Calculated properties

RPBE+D4 gives intragranular diffusion of N in bulk Ir (remark: the same calculation in r2SCAN missed its lab check) a migration barrier of the interstitial N of 2.11 eV.
r2SCAN predicts that N diffusion along the coincidence interface of Cu(111) with N-terminated WC-type TaN(0001) (matched at 4:3 surface cells, rotated by 30°, TaN strained by -0.6% and -0.6%) (remark: this method missed its lab check; an idealized interface) has a migration barrier of the interstitial N (along [-101]) of 1.13 eV and a migration barrier of the interstitial N (along [1-21]) of 1.13 eV.
PBEsol gives N diffusion along the coincidence interface of Cu(111) with O-terminated α-quartz SiO2(0001) (matched at 4:1 surface cells, rotated by 0°, SiO2 strained by 2.8% and 2.8%) (remark: the same calculation in r2SCAN missed its lab check; an idealized interface; some host atoms leave their sites in the lowest form) a migration barrier of the interstitial N (along [-101]) of 0.53 eV and a migration barrier of the interstitial N (along [1-21]) of 0.53 eV.